Calculated properties

Calculations on a (110)-oriented surface of TaCo5Al4 in #123 (t_film = 7.9 Å) with DFT (PBEsol) yield a density of states within about 0.2 eV of the Fermi level of 0.825 states/eV per atom.

Calculations on a (101)-oriented surface of Ta2VMo3 in #123 (t_film = 9.0 Å) with r2SCAN+SOC yield a density of states within about 0.2 eV of the Fermi level of 0.828 states/eV per atom.

With DFT (PBEsol), we obtain for germanium substituting for gallium (site 2 of 2) in In5Ga2P7 in #160 (on 1 of 6 sublattice sites) (remark: doubtful: it relaxed to a cell whose proportions differ from the given one's by over 8%) a net spin moment of the cell of 0.375 μB and a largest spin moment on one atom of 0.053 μB.

With hybrid DFT (HSE06), we obtain for Ti4N in Pm-3m a density of states within about 0.4 eV of the Fermi level of 0.719 states/eV per atom, a shear modulus (Hill average) of 95.34 GPa, a Young's modulus (Hill average) of 242.1 GPa, an elastic constant C11 of 288.9 GPa, an elastic constant C12 of 118.1 GPa and an elastic constant C44 of 102.6 GPa.

With r2SCAN+SOC, we obtain for a neutral tellurium monovacancy in ZrPtSe2Te2 in #164 (24-atom simulation cell) a density of states within about 0.4 eV of the Fermi level of 0.344 states/eV per atom.

With HISS, we obtain for the (010) surface of CuSbS in Pnma (5.9 Å film) a theoretical smallest direct gap of 1.580 eV.

Calculations on WPt5 in #155 with LAK yield a density of states within about 0.4 eV of the Fermi level of 0.796 states/eV per atom.

Calculations on lutetium substituting for lanthanum in CaLaPdCu in #216 (on 1 of 8 sublattice sites) with hybrid DFT (HSE06) yield a density of states within about 0.4 eV of the Fermi level of 0.546 states/eV per atom.

Calculations on Cs2CuAuCl6 in #139 with PBEsol+D3(BJ) yield an energy of formation of -1.35 eV/atom.

With DFT (r2SCAN), we obtain for Ni5Zn4In in #123 a lattice constant a of 2.889 Å and a lattice constant c of 14.71 Å.

With mBEEF, we obtain for RhPt4Pd7 in #164 a density of states within about 0.4 eV of the Fermi level of 1.572 states/eV per atom.

With SCAN+rVV10, we obtain for Sn4Hg2Se3Te3 in #6 (remark: doubtful: it includes the strain energy of another functional's geometry) an energy of formation of -0.24 eV/atom.

With DFT-LDA, we obtain for In3Al2As2Sb3 in #8 a theoretical gap between filled and empty levels of 0.000 eV.

Calculations on a (10-10)-oriented surface of AgAl5 in #164 (t_film = 9.9 Å) with DFT (r2SCAN) yield a surface energy of 0.98 J/m2.

With r2SCAN+SOC, we obtain for neutral interstitial phosphorus in In2Ga3P4As in #44 (30-atom host supercell, chemical potentials taken from the elemental phases) (remark: doubtful: it includes the strain energy of another functional's geometry) a defect formation energy of 2.91 eV.

With DFT (r2SCAN), we obtain for the (100) surface of Pb4SnSSe4 in C2/m (12.3 Å film) an electron affinity of 3.76 eV.

Calculations on YIn3Te4 in #166 with DFT (r2SCAN) yield a density of states within about 0.4 eV of the Fermi level of 0.273 states/eV per atom.

With hybrid DFT (HSE06), we obtain for a 2D slab of NiCl2 in #186 (2L) an ionization energy of 8.04 eV.

Calculations on a (100)-oriented surface of Pd5Ag4 in #139 (t_film = 4.2 Å) with DFT (r2SCAN) yield a theoretical band gap of 0.00 eV.

Calculations on Ba3SrPBr5 in #44 with DFT (r2SCAN) yield a volume of 38.1 Å³/atom.

With rVV10, we obtain for a 2D slab of AgSeO3 in #11 (2L) a cleavage energy of 0.63 J/m2.

With GLLB-SC, we obtain for SnSeS in #7 a hole mass (harmonic mean over directions) of 0.610 m_e.

Calculations on a sheet of W2SeTe3 in P21/m (1 layer) with hybrid DFT (HSE06) (remark: doubtful) yield an ionization energy of 5.23 eV.

Calculations on a neutral magnesium-on-palladium antisite defect (5-fold site) in Sr2MgPd3Ge4 in #115 (30-atom simulation cell) with DFT (r2SCAN) yield a mean outward shift of the defect site's first shell of neighbours of 0.166 Å and a largest shift of a host atom of 0.203 Å.